First-principles data

PBEsol predicts that L12 Ni₃Ge (using the Ni₃Si cell parameters) has a mean distance to the closest neighbouring atom of 2.448 angstrom and an average distance from the Ge site to its 12 nearest neighbors of 2.448 angstrom. PBE gives TiAl intermetallic in P6̄m2, No. 187 (+2% (0001) biaxial strain, out-of-plane dimension fixed) a mean distance to the closest neighbouring atom of 2.877 angstrom, a minimum first-shell distance around Ti of 2.877 angstrom and a largest Ti–ligand distance in the first coordination shell of 2.940 angstrom. PBE gives Si5CGe4 in I-4m2 (+2% biaxial strain in the (001) plane, other dimensions held) a mean distance to the closest neighbouring atom of 2.329 angstrom, a minimum first-shell distance around Ge of 2.400 angstrom and a largest Ge–ligand distance in the first coordination shell of 2.407 angstrom. PBE gives TiVO₄ (titanium vanadium oxide) in P2₁/c, No. 14 (uniaxial [100] strain of -2.4%, laterally clamped) a mean distance to the closest neighbouring atom of 1.915 angstrom, a minimum first-shell distance around O of 1.897 angstrom and a largest O–ligand distance in the first coordination shell of 1.967 angstrom. PBEsol gives Ti₃GeO₈ in Pm, No. 6 (uniaxial [010] strain of +2%, laterally clamped) a mean distance to the closest neighbouring atom of 1.824 angstrom, a minimum first-shell distance around Ge of 1.754 angstrom and a largest Ge–ligand distance in the first coordination shell of 1.945 angstrom. PBEsol predicts that BaPbZr₂O₆ (barium lead zirconium oxide) in Amm2, No. 38 (-3% (100) biaxial strain, out-of-plane dimension fixed) has a mean distance to the closest neighbouring atom of 2.134 angstrom, a minimum first-shell distance around O of 1.997 angstrom and a largest O–ligand distance in the first coordination shell of 2.390 angstrom. PBE gives Mg₄Ge₂SnSiN₈ in P1, No. 1 (shear strain of +2.25% between the [001] and [100] directions) a mean distance to the closest neighbouring atom of 1.904 angstrom, a minimum first-shell distance around N of 1.769 angstrom and a largest N–ligand distance in the first coordination shell of 2.173 angstrom. PBE gives TiNbMo₂ intermetallic in C2/m, No. 12 (shear strain of +4.5% between the [001] and [010] directions) a mean distance to the closest neighbouring atom of 2.692 angstrom, a minimum first-shell distance around Ti of 2.692 angstrom and a largest Ti–ligand distance in the first coordination shell of 3.267 angstrom. PBE predicts that BaHfAl₄ intermetallic in F4̄3m, No. 216 (+2% (111) biaxial strain, out-of-plane dimension fixed) has a mean distance to the closest neighbouring atom of 2.992 angstrom, a minimum first-shell distance around Al of 2.828 angstrom and a largest Al–ligand distance in the first coordination shell of 2.907 angstrom. PBE+D3(BJ) predicts that S in P3₂21, No. 154 (uniaxial [11̄00] strain of +3%, laterally clamped) has a mean distance to the closest neighbouring atom of 2.084 angstrom, a minimum first-shell distance around S of 2.084 angstrom and a largest S–ligand distance in the first coordination shell of 2.084 angstrom. PBE predicts that RbBi2 in Fd-3m (+2% biaxial strain in the (001) plane, other dimensions held) has a mean distance to the closest neighbouring atom of 3.660 angstrom, a minimum first-shell distance around Rb of 4.042 angstrom and a largest Rb–ligand distance in the first coordination shell of 4.263 angstrom. PBEsol gives MoCSi in I4mm, No. 107 (+1.6% (001) biaxial strain, out-of-plane dimension fixed) a mean distance to the closest neighbouring atom of 2.240 angstrom, a minimum first-shell distance around C of 2.183 angstrom and a largest C–ligand distance in the first coordination shell of 2.183 angstrom. PBEsol predicts that zinc-blende AlP in F-43m (+3% uniaxial strain along [001], other dimensions held) has a mean distance to the closest neighbouring atom of 2.391 angstrom, a minimum first-shell distance around P of 2.391 angstrom and a largest P–ligand distance in the first coordination shell of 2.391 angstrom. PBEsol gives GeSi5 in C2/m (+3.6% biaxial strain in the (100) plane, other dimensions held) a mean distance to the closest neighbouring atom of 2.407 angstrom, a minimum first-shell distance around Ge of 2.448 angstrom and a largest Ge–ligand distance in the first coordination shell of 2.466 angstrom. r²SCAN gives NbWTi₂O₈ (niobium tungsten titanium oxide) in Pm, No. 6 (-1.5% (001) biaxial strain, out-of-plane dimension fixed) a mean distance to the closest neighbouring atom of 1.934 angstrom, a minimum first-shell distance around W of 1.916 angstrom and a largest W–ligand distance in the first coordination shell of 2.032 angstrom. PBE predicts that a two-dimensional structure of TiSe₂ (titanium selenide) (biaxial strain ε∥ = -2%) has a mean distance to the closest neighbouring atom of 2.553 angstrom, a distance between the outermost atomic planes of 3.170 angstrom, a minimum first-shell distance around Ti of 2.553 angstrom and a largest Ti–ligand distance in the first coordination shell of 2.553 angstrom. PBEsol gives Ti₅C₂N₃ in R3̄m, No. 166 (+2% (0001) biaxial strain, out-of-plane dimension fixed) a mean distance to the closest neighbouring atom of 2.135 angstrom, a minimum first-shell distance around Ti of 2.127 angstrom and a largest Ti–ligand distance in the first coordination shell of 2.176 angstrom. PBEsol predicts that LiNiO₂ (lithium nickel oxide) in C2/m, No. 12 (+4.5% (100) biaxial strain) (remark: doubtful) has a mean distance to the closest neighbouring atom of 1.994 angstrom, a minimum first-shell distance around Ni of 1.956 angstrom and a largest Ni–ligand distance in the first coordination shell of 1.958 angstrom. rev-vdW-DF2 predicts that Sb4SeS in P-3m1 (on the lattice of Bi4SeS) has a mean distance to the closest neighbouring atom of 2.886 angstrom and an average distance from the Sb site to its 6 nearest neighbors of 3.148 angstrom. PBE gives Sc₅Al₂N₇ (scandium aluminum nitride) in R3̄m, No. 166 (using the Sc₅Ga₂N₇ cell parameters) a mean distance to the closest neighbouring atom of 2.212 angstrom and an average distance from the Al site to its 6 nearest neighbors of 2.155 angstrom. PBEsol gives Mo2AlB2 in Cmmm (on the lattice of Mn2AlB2) a mean distance to the closest neighbouring atom of 2.000 angstrom and an average distance from the Mo site to its 6 nearest neighbors of 2.161 angstrom. PBE predicts that NiCoPtAl₃ intermetallic in P4mm, No. 99 (using the RhCoPtAl₃ cell parameters) has a mean distance to the closest neighbouring atom of 2.556 angstrom and an average distance from the Ni site to its 14 nearest neighbors of 2.737 angstrom. PBEsol gives RbBr (rubidium bromide) in Fm3̄m, No. 225 (using the RbCl cell parameters) a mean distance to the closest neighbouring atom of 3.272 angstrom and an average distance from the Br site to its 6 nearest neighbors of 3.272 angstrom. PBE gives zinc-blende CdS in F-43m (+3% biaxial strain in the (001) plane, other dimensions held) a mean distance to the closest neighbouring atom of 2.618 angstrom, a minimum first-shell distance around S of 2.618 angstrom and a largest S–ligand distance in the first coordination shell of 2.618 angstrom.